Simulation summary

PBEsol run on RbNaLi2O2 (space group Pmn21, orthorhombic) finished: average bond length from Na to its 18 closest atoms = 3.316 Å